First-principles data

Within r2SCAN+SOC, Ge(B) in BAlSb2 (space group R3m) (1 of 7 replaced) (remark: doubtful: it includes the strain energy of another functional's geometry) is found to have an energy of substitution of -0.76 eV. Within DFT-PBE, SnSi3Ge4 (space group Amm2) (remark: doubtful: the cell and its end members may not have kept one structure) is found to have an energy relative to the composition-weighted average of SnGe and SiGe in their Fmmm forms of 34.96 meV per atom. Within RPBE, TaNb2V3N6 (space group P-6m2) (remark: doubtful: it includes the strain energy of another functional's geometry) is found to have an E_form of -0.90 eV per atom. Within DFT (LDA), the (10-10) surface of Mg2SnZn3S3Se3 (space group P31m) (6.0 Å slab) (remark: doubtful: it includes the strain energy of another functional's geometry) is found to have a γ_surf of 0.46 J/m^2.